formula & case & theory & density of states within about 0.2 eV of the Fermi level [states/eV per atom] \\
\hline
LaScAgGa & (110) film, about 13 Å thick & GGA-PBEsol & 0.949 \\